Simulation summary

GGA-PBE predicts that tetragonal BaSrZr2O6 (space group P4/mmm) (+1.5% biaxial strain in the (001) plane, other dimensions held) has a CBM effective mass of 0.50 m₀.
PBE+D3(BJ) gives trigonal ordered In0.25Ga0.75N (space group P3m1) a CBM effective mass of 0.12 m₀.
PBE+D3(BJ) predicts that WMo3S7Se (space group P3m1) (-1% biaxial strain in the (0001) plane) has a CBM effective mass of 0.63 m₀.
GGA-PBE gives monoclinic Y3Sc4AlN8 (space group Pm) (remark: doubtful: the gap is so narrow that the bands may be inverted) a CBM effective mass of 0.23 m₀.